DFT results

- calcium palladium silicide Ca$_3$Pd$_4$Si$_4$ (space group I4/mmm, No. 139), (001) surface: r2SCAN surface energy σ 0.55 J m⁻²
- As2O3 (space group Pna21): r2SCAN+rVV10 self-trapping energy E$_{ST}$ of a hole 0.14 eV, hole polaron level depth (ε$_{pol}$ − E$_{VBM}$) 1.05 eV
- Si(001) slab with an additional 1 Ge and 3 H (config. 67297d): r2SCAN energy change from the start 0.08 eV
- thallium scandium oxide TlScO$_2$ (space group Pmmn, No. 59): r2SCAN+rVV10 net magnetization 0.00 μB per atom